crystal  symmetry  functional  remark  result
Bi₂LaSn₂  Cmcm  r²SCAN+rVV10  -  absorption of a small sphere in water (400 to 700 nm) 12 μm²/μm³; absorption of a small sphere in water (700 to 1350 nm) 2.7 μm²/μm³
hexagonal Laves phase Os₂Tb  -  r2SCAN  -  plasma frequency 4.04 eV; rms Fermi velocity 3.33 ×10⁵ m/s; resistivity times mean free path 10.7 ×10⁻¹⁶ Ω m²; lowest plasma frequency 3.83 eV; highest plasma frequency 4.43 eV; resistivity times mean free path along best axis 8.62 ×10⁻¹⁶ Ω m²
LaNiAl4  Cmcm  r2SCAN  -  states at the Fermi level per eV per atom of its element (La 5d) 0.47; states at the Fermi level per eV per atom of its element (La 4f) 0.090; states at the Fermi level per eV per atom of its element (Ni 3d) 0.27; states at the Fermi level per eV per atom of its element (Al 3p) 0.23
BaCuZn₂  R3m  r2SCAN  -  bulk modulus 48 GPa
Ba8Te4Se3S  R-3m  r²SCAN+rVV10  -  energy of formation -2.24 eV/atom
TlAuCl₄ (thallium tetrachloroaurate)  C2/c  r²SCAN+rVV10  -  mean Bader basin volume (Tl) 30.2 Å³; mean Bader basin volume (Au) 21.0 Å³; mean Bader basin volume (Cl) 27.8 Å³
Au₅MnZn₄  P4/mmm  r2SCAN  -  site moments (Mn) 4.20 μB
Al₂MgPd₂Zn  P-3m1  r2SCAN  -  reflectance (450 nm) 64 %; reflectance (550 nm) 61 %; reflectance (633 nm) 60 %; reflectance (650 nm) 60 %
CoGe₄Mn₄Ni₃  Pm  r2SCAN  -  mean Bader charge (Mn) 0.78 e; mean Bader charge (Co) -0.22 e; mean Bader charge (Ni) -0.32 e; mean Bader charge (Ge) -0.48 e
MgAu2Zn5  Immm  r2SCAN  -  width of hyperbolic range 0.00 eV; mean interband ε2 from 800 to 2500 nm 42
Ba3Th2NpN6  C2/m  r2SCAN  -  energy of formation -1.34 eV/atom
SrMgIr2Ga2  P-3m1  r2SCAN  metallic, and in good metals electrons carry most of the heat  bulk over shear modulus 1.96; longitudinal sound speed 4.07 km/s; transverse sound speed 2.24 km/s; mean sound speed 2.50 km/s; Debye temperature 276 K; minimum lattice thermal conductivity 0.65 W/(m K)
AlGeY  Cmcm  r2SCAN  -  resistivity times mean free path along worst axis 30.0 ×10⁻¹⁶ Ω m²
Ge₆Nb₄Ru₇  Im-3m  r2SCAN  -  absorption of a small sphere in water (400 to 700 nm) 8.8 μm²/μm³; absorption of a small sphere in water (700 to 1350 nm) 2.5 μm²/μm³
AmO₅Te  P-1  HSE06  -  calculated band gap 2.33 eV
Ba₂InRh  Cm  r²SCAN+rVV10  -  nearest neighbours (Rh–In) 2.70 Å; nearest neighbours (Ba–Rh) 3.18 Å